Simulation summary

1. AgCd2InSe4 (space group #8): TASK (remark: doubtful) reciprocal of the direction-averaged inverse hole effective mass 0.423 m_0
2. Y3Ga2PbGe (space group #8): GGA-PBEsol computed electronic band gap 0.00 eV